First-principles data

AsGa, Te–vacancy complex (Te_As–V_Ga), charge -1, spin 1/2, about Cs symmetry, nucleus: As with 4 Ga at 2.45 to 2.48 Å, 4.06 Å from the atom with the most spin, mean of 2 alike | r2SCAN on HSE06 geometries (remark: sensitive to the k-mesh) | quadrupole coupling eQVzz/h of ⁷⁵As: 11.3 MHz | net spin on the atom (in its Voronoi cell): 0.046 electrons